crystal & symmetry & theory & calculated band-gap energy [eV] \\
\hline
Na3AgSe2 & P-4m2 & HSE06 & 1.94 \\